DFT results

* Cu at the Σ7 [-111] symmetric tilt boundary with a (321) boundary plane in bcc Mo, Mo substitutional site, 2.0 Å off the boundary plane, 1 solute/0.93 nm²: r2SCAN (remark: this method missed its lab check) segregation energy relative to a substitutional site in bulk Mo (negative = favorable segregation) -0.44 eV